tetragonal Tl2MnSnTe4 (I-42m) (biaxially strained by -2% in the (001) plane) was studied in r²SCAN, where its net magnetic moment equals 0.0 μB per atom.
Within MACE-MPA-0 (machine-learned potential), orthorhombic PrFeSiGe (Amm2) (uniaxial strain ε = -3% along [001]) is found to have a volume of 18 Å³ per atom.
cubic V6NiPd (Pm-3) was studied in HSE06, where its density of states within about 0.2 eV of the Fermi level equals 0.769 states/eV per atom.
tetragonal CaBi2S4 (I422) was studied in HSE06, where its calculated band gap equals 0.9 eV.